DFT results

Q: What does vdW-DF3-opt2 give for LiNbO2 [P6_3/mmc]?
A: The formation enthalpy is -2.6 eV atom⁻¹.

Task: estimate the DFT-r2SCAN result for Ti7NbN8 [Fm-3m].
Answer: formation enthalpy -1.8 eV atom⁻¹

Q: What does DFT-r2SCAN give for YAgTe2 [P-42_1m]?
A: The formation enthalpy is -1.1 eV atom⁻¹.

Q: What does r2SCAN+rVV10 give for Tm2C2Te [C2/m]?
A: The formation enthalpy is -0.9 eV atom⁻¹.

Q: What does DFT-HSE06 give for stannite Cu2CdGeSe4 [I-42m]?
A: The formation enthalpy is -0.5 eV atom⁻¹.

Q: What does r2SCANh give for Ba2CdTeO6 [R-3]?
A: The formation enthalpy is -2.2 eV atom⁻¹.

Task: estimate the r2SCAN+rVV10 result for Rb5ErO4 [Pmmn].
Answer: formation enthalpy -1.9 eV atom⁻¹

Task: estimate the DFT-HSE06 result for Y2CuGe4O12 [P-1].
Answer: formation enthalpy -2.2 eV atom⁻¹

Task: estimate the DFT-r2SCAN result for LiSc3S4 [C2/m].
Answer: formation enthalpy -2.1 eV atom⁻¹

Q: What does DFT-r2SCAN give for CaPdIn2 [Cmcm]?
A: The formation enthalpy is -0.7 eV atom⁻¹.

Task: estimate the DFT-r2SCAN result for half-Heusler LiMgSb.
Answer: formation enthalpy -0.7 eV atom⁻¹

Q: What does DFT-r2SCAN give for Ag2AsSe3 [P-1]?
A: The formation enthalpy is -0.1 eV atom⁻¹.